Simulation summary

Compound; Symmetry; Case; Theory; Remark; Result
O2* → 2 O* on EtCp-precovered Rh(111) (1.9 EtCp/nm²); -; in-plane cell area 1.57 nm²; RPBE//rev-vdW-DF2; "the clean surface's value is doubtful; the clean surface's cell may differ in width"; energy of the transition state less that on the clean surface, both relative to the gas -0.13 eV
Ru self-adatom on hcp Ru(0001); -; in a larger supercell of 150 lattice sites, no surface reconstruction; RPBE; not checked against measurements; formation energy (against the bulk) 1.24 eV
monoclinic HfO2; P21/c; F on O's site next to a vacancy of O, in its lowest form at each charge; HSE06; not checked against measurements; "relaxation volume (charge -1, Fermi level at the valence band top) 0.8 Å³; relaxation volume (charge -1, Fermi level at the conduction band bottom) 0.8 Å³; slope of the formation energy with tensile biaxial strain in the (001) plane (charge -1, Fermi level at the valence band top) -93 meV/%; slope of the formation energy with tensile strain under uniaxial stress along [100] (charge -1, Fermi level at the valence band top) -51 meV/%"
an isolated pair of neutral La and Bi atoms; -; lowest electronic state found; scalar-relativistic r2SCAN; -; "highest occupied orbital energy (0.9 Å apart) -3.58 eV; highest occupied orbital energy (1 Å apart) -3.29 eV; highest occupied orbital energy (1.1 Å apart) -2.96 eV; highest occupied orbital energy (1.2 Å apart) -2.02 eV; highest occupied orbital energy (1.3 Å apart) -2.36 eV; highest occupied orbital energy (1.4 Å apart) -2.41 eV"